Simulation summary

At the GGA-PBEsol level, a (010) slab of Fe-Co-Ni compound Fe$_{2}$CoNi$_{3}$ (Cmmm, no. 65) (film thickness 10.4 Å) shows a density of states within about 0.2 eV of the Fermi level of 0.790 states/eV per atom and a largest spin moment on one atom of 2.981 μB.
According to r²SCAN+SOC, MgTa4Rh5 (P4/mmm) has a density of states within about 0.2 eV of the Fermi level of 0.762 states/eV per atom.